Calculated properties

[HISS] Ge13C [I-4m2], ε_biax = -2% in the (001) plane: volume = 20.1 Å³ per atom